Simulation summary

* GaCu2Rh (P4/mmm): DFT (r2SCAN) density of states within about 0.2 eV of the Fermi level 0.213 states/eV per atom, mean Fermi velocity 7.040 10⁵ m/s